Task: estimate the PW6B95-D3(BJ)//ωB97X-D3(BJ) result for Sb(N(CH$_3$)$_2$)3 + H → Sb(CH$_3$NCH$_2$)(N(CH$_3$)$_2$)2 + H$_2$ in the gas phase (remark: the same calculation in ωB97M-V missed its lab check on activation energies).
Answer: activation enthalpy at 298 K (from separated reactants, doublet path) -2.5 kJ/mol

Q: What does PBE0-D3(BJ)//ωB97X-D3(BJ) give for the gas-phase insertion reaction of GeH$_2$ with SiCl(CH$_3$)$_3$ giving CH$_3$GeH$_2$SiCl(CH$_3$)CH$_3$ (remark: the same calculation in ωB97M-V missed its lab check on activation energies)?
A: The activation enthalpy at 298 K (from separated reactants, singlet path) is 57.0 kJ/mol.

Task: estimate the PBE0-D3(BJ)//ωB97X-D3(BJ) result for the gas-phase protolysis Cu(dmap)2 + (CH3)2NNH2 → Cu(CH3N(CH3)NH)(dmap) + Hdmap (Hdmap: 1-dimethylamino-2-propanol, dmap: 1-dimethylamino-2-propoxide) (remark: the same calculation in ωB97M-V missed its lab check on activation energies; the saddle lies below the separated products).
Answer: activation enthalpy at 298 K (from separated reactants, doublet path) 10.5 kJ/mol

Q: What does PW6B95-D3(BJ)//ωB97X-D3(BJ) give for the gas-phase ligand exchange ScCl3 + Si(CH3)3(N(CH3)2) → Sc(N(CH3)2)Cl2 + SiCl(CH3)3 (remark: not checked against measurements; the saddle lies below the separated products)?
A: The activation enthalpy at 298 K (from separated reactants, singlet path) is 0.7 kJ/mol.

Task: estimate the PBE0-D3(BJ)//ωB97X-D3(BJ) result for the gas-phase reaction PtF$_6$ + H$_2$O$_2$ → Pt(OOH)F$_5$ + HF (remark: the same calculation in ωB97M-V missed its lab check on activation energies; strong spin-orbit coupling is left out).
Answer: activation enthalpy at 298 K (from separated reactants, triplet path) -90.4 kJ/mol

Q: What does CCSD(T)//ωB97X-D3(BJ) give for the gas-phase ligand exchange TaH2I3 + SiH4 → TaH3I2 + SiH3I (remark: not checked against measurements; the saddle lies below the separated products; its basis overbinds saddles with such heavy atoms, so the barrier is probably too low)?
A: The activation enthalpy at 298 K (from separated reactants, singlet path) is 79.8 kJ/mol.

Task: estimate the ωB97M-V//ωB97X-D3(BJ) result for the gas-phase ligand exchange Ni(CH2CHCH2)Cp + SiH2I2 → NiCpI + SiH2ICH2CHCH2 (remark: not checked against measurements).
Answer: activation enthalpy at 298 K (from separated reactants, triplet path) 78.7 kJ/mol

Q: What does ωB97M-V//ωB97X-D3(BJ) give for the homogeneous gas reaction in which Pt(CH$_3$)$_2$(CO) oxidatively adds H$_2$O to afford PtH(CH$_3$)$_2$(OH)(CO) (remark: this method missed its lab check on activation energies)?
A: The activation enthalpy at 298 K (from separated reactants, singlet path) is 105.5 kJ/mol.

Task: estimate the CCSD(T)//ωB97X-D3(BJ) result for the gas-phase reaction TiCl$_4$ + CH$_3$CH$_2$OH → Ti(CH$_3$CH$_2$O)Cl$_3$ + HCl (remark: the same calculation in ωB97M-V missed its lab check on activation energies; its basis overbinds saddles with such heavy atoms, so the barrier is probably too low).
Answer: activation enthalpy at 298 K (from separated reactants, singlet path) 15.5 kJ/mol

Q: What does PBE0-D3(BJ)//ωB97X-D3(BJ) give for the gas-phase protolysis IrCl(CO)3 + HI → IrI(CO)3 + HCl (remark: the same calculation in ωB97M-V missed its lab check on activation energies)?
A: The activation enthalpy at 298 K (from separated reactants, singlet path) is 2.7 kJ/mol.

Q: What does PW6B95-D3(BJ)//ωB97X-D3(BJ) give for the gas-phase formation of TaH(CH$_3$O)$_4$ and CH$_3$OSiH$_2$SiH$_3$ from Ta(CH$_3$O)$_5$ and Si$_2$H$_6$ via ligand exchange (remark: not checked against measurements; the saddle lies below the separated products)?
A: The activation enthalpy at 298 K (from separated reactants, singlet path) is 20.9 kJ/mol.

Q: What does r2SCAN-D4//ωB97X-D3(BJ) give for the gas-phase ligand-exchange reaction IrCl3 + SiH3N(CH3)2 → Ir(N(CH3)2)Cl2 + SiH3Cl (remark: not checked against measurements; strong spin-orbit coupling is left out)?
A: The activation enthalpy at 298 K (from separated reactants, triplet path) is -76.5 kJ/mol.

Task: estimate the PW6B95-D3(BJ)//ωB97X-D3(BJ) result for the abstraction SiH$_2$I$_2$(g) + Br(g) → SiHI$_2$(g) + HBr(g) (remark: the same calculation in ωB97M-V missed its lab check on activation energies; the saddle lies below the separated products).
Answer: activation enthalpy at 298 K (from separated reactants, doublet path) -24.0 kJ/mol

Task: estimate the ωB97M-V//ωB97X-D3(BJ) result for the gas-phase reaction Al(CH$_3$)$_2$Cl + PH$_3$ → Al(CH$_3$)(PH$_2$)Cl + CH$_4$ (remark: this method missed its lab check on activation energies).
Answer: activation enthalpy at 298 K (from separated reactants, singlet path) 104.4 kJ/mol

Q: What does PW6B95-D3(BJ)//ωB97X-D3(BJ) give for the gas-phase abstraction SiH(CH3)3 + Cl → Si(CH3)3 + HCl (remark: the same calculation in ωB97M-V missed its lab check on activation energies; the saddle lies below the separated products)?
A: The activation enthalpy at 298 K (from separated reactants, doublet path) is -72.0 kJ/mol.

Task: estimate the PBE0-D3(BJ)//ωB97X-D3(BJ) result for the gas-phase reaction Hf(CH3O)(MeCp)2(CH3) + B(OH)(OSiH3)2 → Hf(OB(OSiH3)2)(CH3O)(MeCp)2 + CH4 (second reactant: a molecular model of boron's hydroxyl; surface modeled: silica) (remark: not checked against measurements; another of the model's groups binds in the highest saddle, which may lie too low).
Answer: activation enthalpy at 298 K (from separated reactants, singlet path) 9.5 kJ/mol

Q: What does r2SCAN-D4//ωB97X-D3(BJ) give for the gas-phase protolysis W((CH3)3CN)2(N(CH3)2)2 + HCOOH → W((CH3)3CN)2(N(CH3)2)(HCOO) + HN(CH3)2 (remark: the same calculation in ωB97M-V missed its lab check on activation energies; the saddle lies below the separated products; a lower saddle may exist)?
A: The activation enthalpy at 298 K (from separated reactants, singlet path) is -44.9 kJ/mol.

Q: What does PW6B95-D3(BJ)//ωB97X-D3(BJ) give for the gas-phase protolysis SiH2ClOCH3 + CH3OH → SiH2(OCH3)2 + HCl (remark: the same calculation in ωB97M-V missed its lab check on activation energies; part of the path wasn't followed, so the barrier may be higher)?
A: The activation enthalpy at 298 K (from separated reactants, singlet path) is 44.2 kJ/mol.

Task: estimate the r2SCAN-D4//ωB97X-D3(BJ) result for the gas-phase protolysis Nb(N(CH3)2)5 + CH3CH(CH3)OH → Nb(CH3CH(CH3)O)(N(CH3)2)4 + HN(CH3)2 (remark: the same calculation in ωB97M-V missed its lab check on activation energies).
Answer: activation enthalpy at 298 K (from separated reactants, singlet path) -22.8 kJ/mol

Q: What does ωB97M-V//ωB97X-D3(BJ) give for the gas-phase formation of ReClF$_5$ and SiH$_2$ClF from ReF$_6$ and SiH$_2$Cl$_2$ via ligand exchange (remark: not checked against measurements; strong spin-orbit coupling is left out)?
A: The activation enthalpy at 298 K (from separated reactants, doublet path) is 102.6 kJ/mol.

Task: estimate the ωB97M-V//ωB97X-D3(BJ) result for the gas-phase reaction AlH(CH$_3$)$_2$ + CH$_3$CH$_2$OH → Al(CH$_3$CH$_2$O)(CH$_3$)$_2$ + H$_2$ (remark: this method missed its lab check on activation energies).
Answer: activation enthalpy at 298 K (from separated reactants, singlet path) -36.2 kJ/mol

Task: estimate the PW6B95-D3(BJ)//ωB97X-D3(BJ) result for the gas-phase formation of SiF$_3$I and SiH$_2$FI from SiF$_4$ and SiH$_2$I$_2$ via ligand exchange (remark: not checked against measurements).
Answer: activation enthalpy at 298 K (from separated reactants, singlet path) 154.1 kJ/mol

Q: What does r2SCAN-D4//ωB97X-D3(BJ) give for the gas-phase oxidative addition RhCl(CO) + PH3 → RhH(PH2)Cl(CO) (remark: the same calculation in ωB97M-V missed its lab check on activation energies)?
A: The activation enthalpy at 298 K (from separated reactants, singlet path) is -101.4 kJ/mol.

Q: What does PBE0-D3(BJ)//ωB97X-D3(BJ) give for the gas-phase reaction WClF$_5$ + HCl → WCl$_2$F$_4$ + HF (remark: the same calculation in ωB97M-V missed its lab check on activation energies)?
A: The activation enthalpy at 298 K (from separated reactants, singlet path) is 96.9 kJ/mol.

Task: estimate the r2SCAN-D4//ωB97X-D3(BJ) result for the gas-phase oxidative addition Ir(acac)(cod) + N2H4 → Ir(acac)(NH2)2(cod) (acac: acetylacetonate, cod: 1,5-cyclooctadiene) (remark: the same calculation in ωB97M-V missed its lab check on activation energies; spin-contaminated).
Answer: activation enthalpy at 298 K (from separated reactants, singlet path) 133.2 kJ/mol

Task: estimate the r2SCAN-D4//ωB97X-D3(BJ) result for the gas-phase oxygen atom transfer reaction IrCl3 + N2O → IrOCl3 + N2 (remark: the same calculation in ωB97M-V missed its lab check on activation energies; strong spin-orbit coupling is left out; a far lower saddle may exist).
Answer: activation enthalpy at 298 K (from separated reactants, triplet path) 13.0 kJ/mol

Q: What does ωB97M-V//ωB97X-D3(BJ) give for the gas-phase reaction Ta(CH$_3$O)$_4$(NH$_2$) + NH$_3$ → Ta(CH$_3$O)$_3$(NH$_2$)$_2$ + CH$_3$OH (remark: this method missed its lab check on activation energies; the saddle lies below the separated products)?
A: The activation enthalpy at 298 K (from separated reactants, singlet path) is 15.7 kJ/mol.

Q: What does CCSD(T)//ωB97X-D3(BJ) give for the gas-phase formation of TaH$_3$I$_2$ and AlH$_2$I from TaH$_2$I$_3$ and AlH$_3$ via ligand exchange (remark: not checked against measurements; the saddle lies below the separated products; its basis overbinds saddles with such heavy atoms, so the barrier is probably too low)?
A: The activation enthalpy at 298 K (from separated reactants, singlet path) is -121.7 kJ/mol.

Q: What does PBE0-D3(BJ)//ωB97X-D3(BJ) give for the gas-phase protolysis SiH(N(CH3)2)3 + PH3 → CH3N(CH3)SiH(PH2)N(CH3)CH3 + HN(CH3)2 (remark: the same calculation in ωB97M-V missed its lab check on activation energies)?
A: The activation enthalpy at 298 K (from separated reactants, singlet path) is 124.7 kJ/mol.

Q: What does ωB97M-V//ωB97X-D3(BJ) (ωB97X-V for some structures) give for the gas-phase reaction MoO2(acac)2 + cyclo[NHSiH2NHSiH2] → MoO2(cyclo[NSiH2NHSiH2])(acac) + Hacac (second reactant: a molecular model of a silazane ring of two Si; surface modeled: silicon nitride; Hacac: acetylacetone (enol), acac: acetylacetonate) (remark: not checked against measurements; the saddle lies below the separated products; a structure keeps a stray imaginary mode)?
A: The activation enthalpy at 298 K (from separated reactants, singlet path) is 7.0 kJ/mol.

Task: estimate the ωB97M-V//ωB97X-D3(BJ) result for the gas-phase protolysis Ir(EtCp)(CO)2 + HCl → IrCl(CO)2 + EtCpH (EtCpH: 1-ethylcyclopentadiene) (remark: this method missed its lab check on activation energies; a lower saddle may exist).
Answer: activation enthalpy at 298 K (from separated reactants, singlet path) 122.5 kJ/mol

Task: estimate the ωB97M-V//ωB97X-D3(BJ) result for the gas-phase reaction Mo(N(CH3)2)4 + C6H5OH → Mo(OC6H5)(N(CH3)2)3 + HN(CH3)2 (second reactant: a molecular model of a phenolic hydroxyl; surface modeled: an oxidised carbon mask, or a resist) (remark: not checked against measurements).
Answer: activation enthalpy at 298 K (from separated reactants, singlet path) -16.4 kJ/mol